intermetallic Mn2Co3Ni3 in P-4m2, substitutional Zn on the Ni site (Zn_Ni) (next to 4 Co, 4 Mn and 4 Ni), 16.7% Zn by GGA-PBEsol => density of states within about 0.4 eV of the Fermi energy 1.261 states/eV per atom, spin polarisation of the electronic states near the Fermi level 23.14 %, total spin magnetic moment of the cell 16.14 μ_B, largest local spin magnetic moment μ_spin 2.778 μ_B
titanium tantalum carbide TiTaC2 in R-3m, substitutional S on the C site (S_C), 7.14% S by GGA-PBEsol => density of states within about 0.4 eV of the Fermi energy 0.309 states/eV per atom
titanium molybdenum silicide Ti3MoSi4 in Pmmm, neutral vacant Ti site (Va_Ti) (site 3 of 3), under -1.5% of biaxial strain in the (010) plane (on the ordered crystal's own axes), 32-atom cell by GGA-PBEsol => density of states within about 0.4 eV of the Fermi energy 0.593 states/eV per atom
ordered Sn0.5Ge0.5 in P-3m1, substitutional Sb on the Ge site (Sb_Ge), 1 in 18 by rVV10 => density of states within about 0.4 eV of the Fermi energy 0.261 states/eV per atom
Ti3CN2 in C2/m by GGA-PBEsol => density of states within about 0.4 eV of the Fermi energy 0.346 states/eV per atom
tantalum tungsten molybdenum phosphide TaWMo2P4 in Pmm2, under -0.8% of biaxial strain in the (001) plane (on the ordered crystal's own axes) by GGA-PBE => density of states within about 0.4 eV of the Fermi energy 0.381 states/eV per atom
YTi2AlN4 in P-42m by r²SCAN => density of states within about 0.4 eV of the Fermi energy 0.455 states/eV per atom
vanadium niobium oxide VNbO4 in Imm2, substitutional F on the O site (F_O) (next to 1 Nb and 2 V), 12.5% F by GGA-PBEsol (remark: doubtful: the average over energy may be far from the value at the Fermi level itself, and can even change the other way) => density of states within about 0.4 eV of the Fermi energy 0.333 states/eV per atom, spin polarisation of the electronic states near the Fermi level 48.39 %
Al2Ga4N3P3 in Cm by LDA (remark: doubtful) => density of states within about 0.4 eV of the Fermi energy 0.029 states/eV per atom
Hf4CN3 in Pm-3m, neutral vacant C site (Va_C), 32-atom cell by r²SCAN => density of states within about 0.4 eV of the Fermi energy 0.310 states/eV per atom
Ti3WSe5TeS2 in P3m1 by optB88-vdW => density of states within about 0.4 eV of the Fermi energy 0.396 states/eV per atom
Sr3Ti2RuO9 in P-3m1 by GGA-PBEsol => density of states within about 0.4 eV of the Fermi energy 0.211 states/eV per atom, spin polarisation of the electronic states near the Fermi level -44.06 %, polycrystalline shear modulus in the Voigt-Reuss-Hill approximation 106.7 GPa, isotropic Young's modulus in the Voigt–Reuss–Hill (VRH) scheme 269.5 GPa, elastic stiffness constant C11 327.3 GPa, elastic stiffness constant C12 116.1 GPa